HSE06 hybrid DFT predicts that Fe1 K3 O8 P2 in P$\bar{3}$m1, #164 has a sizes of the largest moments within atomic spheres (Fe) of 4.13 μB.